Simulation summary

| crystal | space group | theory | formation energy from the elements [eV per atom] | experiment |
|---|---|---|---|---|
| Li2Ag8Pb5Mg5S20 | I-4 | r2SCAN | -0.64 | - |
| CsTh4IrSi11 | P-6m2 | r2SCAN | -0.44 | - |
| BeAl2SiN4 | Pc | r2SCAN | -1.50 | - |
| LuMo(PO4)3 | R-3 | r2SCAN | -2.55 | - |
| OsIr | P4/mmm | r2SCAN | 0.05 | - |
| In7HfGe7BO28 | P1 | r2SCAN | -1.97 | - |
| NbO2 | I41/a | r2SCAN | -2.79 | NbO2 (deformed rutile, I41/a): formation enthalpy = -190.4 kcal/mol, or -2.752 eV/atom (298.15 K, third-law analysis of data at 1673-1823 K, H2 reduction equilibrium) |
| Ba2PdF6 | Cmce | r2SCAN+rVV10 | -3.30 | - |
| LaBiMg6O9 | P21/m | r2SCAN | -2.75 | - |
| LiMg4CoF12 | P21 | r2SCAN | -3.39 | - |
| PbCu4Au3O12 | Im-3 | HSE06 | -0.20 | - |
| HfV2N3 | Immm | r2SCAN | -1.50 | - |